DFT results

| formula | case | functional | remark | initial-state adsorption energy E_ad (negative for binding) [eV] | relative energy of the product (separated reactants = 0) [eV] | relative energy of the product at the best site found (separated reactants as zero) [eV] |
|---|---|---|---|---|---|---|
| α-cristobalite SiO2 cut along the (101) plane and hydroxylated to 4.9 Q³ Si–OH groups per nm² | etch step (*O)3TiF + HF(g) → (*O)2TiF2···*OH (HF adding across the Ti-O back bond; Ti in place of the reacting Si atom), 1.63 nm² supercell | RPBE//r2SCAN+rVV10 | not checked against measurements | 0.09 | -0.02 | -0.50 |